First-principles data

ordered In0.2Al0.8N (space group I-4) by r2SCAN => crystallographic density Dx 4.31 g/cc, energy above the lowest-energy combination of other phases 43 meV/atom, crystal binding energy relative to isolated atoms 5.36 eV per atom
Ba4NiO5 (space group I4/m), non-spin-polarized by r2SCAN => crystallographic density Dx 6.20 g/cc, crystal binding energy relative to isolated atoms 4.83 eV per atom
LiCu15Zn8Sn8OTe7Se24 (space group P1) by HSEsol => crystallographic density Dx 5.73 g/cc, energy above the lowest-energy combination of other phases 36 meV/atom
Rb2Sr2GeNb2O10 (space group P4/mmm) by r2SCAN => crystallographic density Dx 5.38 g/cc, energy above the lowest-energy combination of other phases 30 meV/atom, crystal binding energy relative to isolated atoms 5.69 eV per atom
CaSiP2 (space group P4_12_12) by r2SCAN => crystallographic density Dx 2.56 g/cc, energy above the lowest-energy combination of other phases 14 meV/atom, crystal binding energy relative to isolated atoms 4.20 eV per atom
ordered BTe0.5Se0.5 (space group R3m) by r2SCAN => crystallographic density Dx 4.88 g/cc, energy above the lowest-energy combination of other phases 173 meV/atom, crystal binding energy relative to isolated atoms 4.28 eV per atom
Ta2WO3 (space group P4/mmm) by r2SCAN => crystallographic density Dx 13.49 g/cc, crystal binding energy relative to isolated atoms 7.23 eV per atom, N(EF) 0.477 per eV per atom
TiWO5 (space group C2) by r2SCAN+U => crystallographic density Dx 6.61 g/cc, energy above the lowest-energy combination of other phases 58 meV/atom
La2Pd2S5 (space group P4_2/m) by r2SCAN+rVV10 => crystallographic density Dx 5.43 g/cc, energy above the lowest-energy combination of other phases 19 meV/atom, crystal binding energy relative to isolated atoms 5.23 eV per atom
Zr15Ni16Sn16Sb (space group I-43m) by r2SCAN => crystallographic density Dx 7.82 g/cc, energy above the lowest-energy combination of other phases 31 meV/atom, crystal binding energy relative to isolated atoms 5.16 eV per atom, N(EF) 0.12 per eV per atom
Ti2Au3C (space group P6_3/mmc) by r2SCAN => crystallographic density Dx 12.68 g/cc, crystal binding energy relative to isolated atoms 5.09 eV per atom, N(EF) 0.461 per eV per atom
Y5Zr16N24 (space group P-3m1) by r2SCAN => crystallographic density Dx 6.08 g/cc, energy above the lowest-energy combination of other phases 93 meV/atom, crystal binding energy relative to isolated atoms 6.87 eV per atom, N(EF) 0.23 per eV per atom
Y8Si5 (space group I4/mcm) by r2SCAN => crystallographic density Dx 4.50 g/cc, energy above the lowest-energy combination of other phases 53 meV/atom, crystal binding energy relative to isolated atoms 5.07 eV per atom, N(EF) 0.82 per eV per atom
Mg3MnO4 (space group I4/mmm) by r2SCAN+U => crystallographic density Dx 4.06 g/cc, energy above the lowest-energy combination of other phases 24 meV/atom
RhIn (space group P4/mmm) by r2SCAN => crystallographic density Dx 10.99 g/cc, crystal binding energy relative to isolated atoms 4.44 eV per atom, N(EF) 0.331 per eV per atom
Ca3Mg3Al10Te20 (space group R3) by r2SCAN => crystallographic density Dx 4.25 g/cc, energy above the lowest-energy combination of other phases 46 meV/atom, crystal binding energy relative to isolated atoms 3.40 eV per atom